With HSE06, we obtain for a substitutional Ga impurity at the Ge site in magnesium germanium arsenide (I-42d) (substitution level 1/8) a calculated width of the largest electronic gap close to E_F of 1.502 eV and a calculated occupied-unoccupied gap of 0.000 eV. Calculations on kieserite-type H₂NiSeO₅ with LDA+U yield a calculated width of the largest electronic gap close to E_F of 2.863 eV and a calculated occupied-unoccupied gap of 2.863 eV.